Simulation summary

| Compound | Space group | Functional | Density of states within about 0.4 eV of the Fermi level [states/eV per atom] |
|---|---|---|---|
| Ir$_{2}$TaTi$_{5}$ | P$\bar{4}$m2, tetragonal | optPBE-vdW | 1.206 |